First-principles data

an ordinary In–O bond near the interface between the Al<sub>2</sub>O<sub>3</sub> film and the cation-terminated In<sub>0.5</sub>Ga<sub>0.5</sub>As(001) surface (0.5 Å into the amorphous Al2O3 from interface 1, the upper cation-terminated (001) face of In0.5Ga0.5As against Al2O3, total charge 0, reaction: among the atoms of In-O + H2, a step that breaks As-In, As-In, Ga-O, In-O and H-H and forms In-O, In-O, Ga-H and O-H) was studied in r2SCAN+rVV10 (remark: one path at one site in one model; a more direct path may be much lower; not checked against measurements), where its activation barrier in the forward direction equals 0.55 eV.